Calculated properties

## MoTe2/PtSe2 bilayer
r2SCAN+rVV10 with HSE06 band edges results
remark: this method failed a lab check: barrier for holes
hole barrier from the bottom layer into the top layer: -0.650 eV

## Au(110) [Fm-3m]/Sc2Si2O7(010) [C2/m] junction
r2SCAN+rVV10 results
shortest nearest-neighbour distance across the interface: 2.34 angstrom
potential step due to the interface dipole: 1.14 eV

## TiAl(101)/Ti-terminated Ti2GaC(0001) (211 MAX type) interface
r2SCAN+rVV10 results
interfacial cleavage energy: 4.10 J/m²
work of adhesion Wad (at most 2γ_metal): 4.09 J/m²
wetting angle θ: 0 deg
vertical distance across the interface: 2.46 angstrom

## Cu(111) [Fm-3m]/MgGeAs2(001) [I-42d] junction
r2SCAN+rVV10 results
remark: this method failed a lab check: work of separation
work of separation (WoS): 1.79 J/m²

## ZnIn2Se4(100) [I-4]/KMnF3(100) [Pm-3m] junction
r2SCAN+rVV10 results
work of separation (WoS): 0.249 J/m²
shortest nearest-neighbour distance across the interface: 2.72 angstrom
potential step due to the interface dipole: 0.178 eV

## Pb3Y5 (P63/mcm)
r²SCAN results
volume per atom: 29 Å³ per atom

## Ag(111) [Fm-3m]/PoO2(111) [Fm-3m] junction
r2SCAN+rVV10 results
shortest nearest-neighbour distance across the interface: 2.32 angstrom
potential step due to the interface dipole: 0.0126 eV

## monolayer GaTe on ZrTe2
r2SCAN+rVV10 with HSE06 band edges results
remark: this method failed a lab check: a barrier's change between two contacts, against spectra
barrier height ΦBn: 1.36 eV
barrier height ΦBp: 0.761 eV